Calculated properties

Calculations on rhombohedral ScAlN2 (10-10) (R-3m, rhombohedral) (3.5 Å slab) with RPBE yield an IP of 4.18 eV.

With PBE+D3(BJ), we obtain for an isolated sheet of rhombohedral Hf2TiSe6 (R-3, rhombohedral) (1 ML) an IP of 5.25 eV.

With r2SCAN, we obtain for rhombohedral CdHgSTe (11-20) (R3m, rhombohedral) (8.7 Å slab) an IP of 5.62 eV.

With PBE, we obtain for trigonal Hg2SSe (11-20) (P3m1, trigonal) (6.4 Å slab) an IP of 5.64 eV.

With LDA, we obtain for tetragonal ZrO2 (100) (P42/nmc, tetragonal) (9.0 Å slab) an IP of 5.47 eV.

Calculations on the (11-20) surface of CdZnS2 (P3m1) (3.9 Å film) with revPBE yield an IP of 6.16 eV.

Calculations on an isolated sheet of hexagonal BN (P-6m2, hexagonal) (2 ML) with LDA (remark: doubtful) yield an IP of 6.14 eV.

With HSE06@PBE, we obtain for trigonal Cd2HgS2Se (11-20) (P3m1, trigonal) (8.5 Å slab) an IP of 6.39 eV.

With r2SCAN, we obtain for a sheet of WMoO6 (Pm) (2 layers) (remark: doubtful) an IP of 9.13 eV.

With PBEsol+D3(BJ), we obtain for chalcopyrite AgAlS2 (110) (8.0 Å slab) an IP of 6.05 eV.

Calculations on orthorhombic Ga2Al3P2As3 (100) (Imm2, orthorhombic) (8.0 Å slab) with PBE+D3(BJ) yield an IP of 5.35 eV.

With PBEsol+D3(BJ), we obtain for the (10-10) surface of cinnabar HgTe (P3121) (9.6 Å film) an IP of 4.65 eV. Experimentally, HgTe (F-43m) has an ionisation energy of 5.5 eV (photoelectric threshold).

With PBE, we obtain for an isolated sheet of Al4Ga2Se5S (remark: doubtful) an IP of 5.96 eV.

Calculations on matlockite-type BaFCl (100) (P4/nmm, tetragonal) (11.1 Å slab) with LDA yield an IP of 6.36 eV.

With PBEsol, we obtain for rhombohedral CdZn4S4Se (11-20) (R3m, rhombohedral) (7.9 Å slab) an IP of 5.99 eV.

With PBEsol, we obtain for an isolated sheet of HfTeS an IP of 5.09 eV.

With HSE06, we obtain for trigonal Ge3Sn (10-10) (P-3m1, trigonal) (d_slab = 7.2 Å, hydrogen termination) an IP of 4.81 eV.

With HSE06, we obtain for the (110) surface of In4Se3 (Pnnm) (9.3 Å film) (remark: doubtful: the step to a band edge, which was taken from another method's bands, may not hold here) an IP of 4.75 eV.

With HSE06, we obtain for orthorhombic Ge2Si (100) (Pmn21, orthorhombic) (d_slab = 6.0 Å, hydrogen termination) an IP of 5.15 eV.

Calculations on an isolated sheet of ZrTiSeS2O3 with PBEsol yield an IP of 4.99 eV.

With PBEsol, we obtain for orthorhombic SnSi3 (100) (Pmma, orthorhombic) (d_slab = 4.0 Å, hydrogen termination) an IP of 5.03 eV.

With PBE0@PBE, we obtain for the (110) surface of AlN (F-43m) (15.6 Å film) an IP of 7.01 eV. Experimentally, AlN (P63mc) has an ionisation energy of 9.5 eV (air-exposed epitaxial film, unchanged after sputter and anneal, synchrotron ARUPS).

Calculations on the (110) surface of CsYHgSe3 (Cmcm) (4.1 Å film) with PBEsol yield an IP of 4.93 eV.

With PBE, we obtain for the (110) surface of MgCdS2 (P4/mmm) (13.3 Å film) an IP of 4.76 eV.